Computed values

S2Sb4SeTe3 (Cm, no. 8), ultrathin sheet, 2 layers; r²SCAN+D3(BJ); calculated band gap E_g: 0.35 eV
Ag2Al (P21/m), (010) surface, 6.0 Å film; HSE06; calculated band gap E_g: 0.00 eV
Al3CoSn2Zr3(10-10) (P-62m, no. 189), 12.1 Å film; HSE06; calculated band gap E_g: 0.00 eV
C3Hf2NbW (P-1, no. 2); r2SCAN; calculated band gap E_g: 0.00 eV
AgCs2I6La, (10-10) slab, about 7 Å thick, with Br for the outermost I; SG4; calculated band gap E_g: 2.89 eV
TaMn2B4 (Immm); LDA; calculated band gap E_g: 0.00 eV
CaIrNiP2(100) (I-4m2, no. 119), 5.9 Å film; r2SCAN; calculated band gap E_g: 0.00 eV
Al3LaO6 (C2/c, no. 15); HISS; calculated band gap E_g: 6.66 eV